Al13SbP10S3 [P3] by r2SCAN+rVV10 => net magnetic moment μ 0.0 μB/atom
Hf3In2N2 [C2/m] by DFT-r2SCAN => net magnetic moment μ 0.0 μB/atom
Ti<sub>3</sub>Ir<sub>2</sub>SnO [Fd-3m] by DFT-r2SCAN => net magnetic moment μ 0.0 μB/atom
Sc<sub>2</sub>HfN [P3m1] by DFT-r2SCAN (remark: the magnetic order is undecided) => net magnetic moment μ 0.1 μB/atom
Li<sub>7</sub>Ag<sub>32</sub>AuF<sub>40</sub> [P4] by DFT-r2SCAN => net magnetic moment μ 0.0 μB/atom
Zr<sub>3</sub>GeO<sub>8</sub> [I-42m] by DFT-r2SCAN => net magnetic moment μ 0.0 μB/atom
Mg3ZnBeTe5 [P1] by r2SCAN+rVV10 => net magnetic moment μ 0.0 μB/atom
Hf<sub>6</sub>Ni<sub>16</sub>Ge<sub>7</sub> [Fm-3m] by DFT-r2SCAN => net magnetic moment μ 0.0 μB/atom
Mg<sub>38</sub>GeO<sub>40</sub> [P2/m] by DFT-HSE06 => net magnetic moment μ 0.0 μB/atom
Ca<sub>3</sub>SbN [Cmcm] by DFT-r2SCAN (remark: the magnetic order is undecided) => net magnetic moment μ 0.1 μB/atom
Zr<sub>2</sub>RuPd<sub>2</sub>Bi<sub>2</sub> [I4/mmm] by DFT-r2SCAN (remark: the magnetic order is undecided) => net magnetic moment μ 0.0 μB/atom
K<sub>2</sub>BiInS<sub>4</sub> [P2/c] by r2SCAN+rVV10 => net magnetic moment μ 0.0 μB/atom
Bi<sub>7</sub>Se<sub>11</sub> [R-3m] by r2SCAN+rVV10 => net magnetic moment μ 0.0 μB/atom
LaReB<sub>4</sub> [Pbam] by r2SCAN+rVV10 => net magnetic moment μ 0.0 μB/atom
Rb<sub>4</sub>LiSc<sub>2</sub>CuP<sub>4</sub> [Pmm2] by r2SCAN+rVV10 => net magnetic moment μ 0.0 μB/atom
BaSi<sub>4</sub>O<sub>9</sub> [P321] by DFT-r2SCAN => net magnetic moment μ 0.0 μB/atom
zinc metaborate [R-3] by DFT-r2SCAN => net magnetic moment μ 0.0 μB/atom
BaPd [Cmcm] by DFT-r2SCAN => net magnetic moment μ 0.0 μB/atom
ordered Ba<sub>0.5</sub>Ca<sub>0.5</sub>H<sub>2</sub> [P2<sub>1</sub>/m] by PBE0 => net magnetic moment μ 0.0 μB/atom
Ti<sub>3</sub>Sn<sub>2</sub>C<sub>2</sub> [R-3m] by DFT-r2SCAN => net magnetic moment μ 0.0 μB/atom
Ni9SiTe2 [P-4m2] by DFT-r2SCAN (remark: the magnetic order is undecided) => net magnetic moment μ 0.3 μB/atom
Ni<sub>16</sub>CuGa<sub>15</sub> [Fm-3m] by DFT-r2SCAN => net magnetic moment μ 0.0 μB/atom
KCaReO<sub>5</sub> [P4/nmm] by DFT-r2SCAN => net magnetic moment μ 0.0 μB/atom
Cu<sub>2</sub>MoO<sub>6</sub> [P4<sub>2</sub>/mnm] by r2SCAN+U => net magnetic moment μ 0.0 μB/atom
Zr<sub>15</sub>WN<sub>16</sub> [Cmmm] by DFT-r2SCAN => net magnetic moment μ 0.0 μB/atom
Hf<sub>2</sub>RuAu [P4/nmm] by DFT-r2SCAN => net magnetic moment μ 0.0 μB/atom
HfTa2C2 [Fddd] by DFT-r2SCAN => net magnetic moment μ 0.0 μB/atom
Rb<sub>3</sub>GdSc<sub>2</sub>O<sub>6</sub> [I-42d] by DFT-r2SCAN (remark: the magnetic order is undecided) => net magnetic moment μ 0.6 μB/atom
CsKSn<sub>2</sub>O<sub>3</sub> [R-3m] by DFT-HSE06 => net magnetic moment μ 0.0 μB/atom
Lu<sub>6</sub>Zr<sub>21</sub>C<sub>26</sub> [R-3m] by DFT-r2SCAN => net magnetic moment μ 0.0 μB/atom
ordered In<sub>0.5</sub>Ga<sub>0.5</sub>N [Pna2<sub>1</sub>] by DFT-r2SCAN => net magnetic moment μ 0.0 μB/atom
Hg<sub>8</sub>Cd<sub>7</sub>PdO<sub>16</sub> [P-1] by DFT-HSE06 => net magnetic moment μ 0.0 μB/atom